According to r²SCAN, SrIr3Si2 (P6/mmm) has a states at Fermi level with spin-orbit coupling of 0.31 per eV per atom. According to r2SCAN+rVV10, monoclinic K3Ce2PaS6 (C2/m) has a states at Fermi level with spin-orbit coupling of 0.76 per eV per atom. According to r2SCAN+rVV10, rhombohedral ScHf3Te8 (R-3m) has a states at Fermi level with spin-orbit coupling of 0.20 per eV per atom. According to r2SCAN+rVV10, SbSe (C2/m) has a states at Fermi level with spin-orbit coupling of 0.07 per eV per atom. At the r²SCAN level, cubic MgRhIrIn (F-43m) shows a states at Fermi level with spin-orbit coupling of 0.30 per eV per atom. According to r²SCAN, orthorhombic Nb2WAu (Cmmm) has a states at Fermi level with spin-orbit coupling of 0.59 per eV per atom. According to r2SCAN+rVV10, tetragonal BiSc3Te2 (I4/mmm) has a states at Fermi level with spin-orbit coupling of 0.62 per eV per atom. At the r²SCAN level, monoclinic HfZrTiNi4As4 (Pm) shows a states at Fermi level with spin-orbit coupling of 0.20 per eV per atom. At the r²SCAN level, hexagonal Mg14MnSb (P-6m2) shows a states at Fermi level with spin-orbit coupling of 0.40 per eV per atom. According to r²SCAN, cubic TaVWMo (F-43m) has a states at Fermi level with spin-orbit coupling of 0.86 per eV per atom. According to r²SCAN, monoclinic HfCoZn3 (P21/m) has a states at Fermi level with spin-orbit coupling of 0.35 per eV per atom and a cohesive energy with spin-orbit coupling of 3.19 eV/atom. At the r²SCAN level, MnAsTe (P21/c) shows a states at Fermi level with spin-orbit coupling of 0.22 per eV per atom. According to r2SCAN+rVV10, monoclinic NaPu2Cl8 (C2/m) has a states at Fermi level with spin-orbit coupling of 1.01 per eV per atom. According to r²SCAN, V2RhIr3 (Cmmm) has a states at Fermi level with spin-orbit coupling of 0.66 per eV per atom and a cohesive energy with spin-orbit coupling of 6.13 eV/atom. According to r²SCAN, orthorhombic Sr8Pt2Au3 (Cmmm) has a states at Fermi level with spin-orbit coupling of 0.54 per eV per atom. At the r²SCAN level, tetragonal Hf6CoCu (I4/mmm) shows a states at Fermi level with spin-orbit coupling of 0.67 per eV per atom and a cohesive energy with spin-orbit coupling of 5.70 eV/atom.